near-interface O interstitial in the m-HfO₂(001)/a-SiO₂ stack, amorphous SiO₂ layer, 5.5 Å away from interface 1, bonded to 1 oxygen when the charge is +2 and to 2 silicon when it is -2 by DFT-HSE06 (remark: one site in one model; a metastable level; the defect moves or rebonds away from this site; its depth differs with its charge; this method missed its lab check; includes rebonding) → vertical +1→0 transition level above the VBM of monoclinic HfO₂ 4.24 eV, E_relax after vertical transition (+1 → 0) 2.56 eV, mass-weighted distortion ΔQ (+1/0) 17.1 amu^½ Å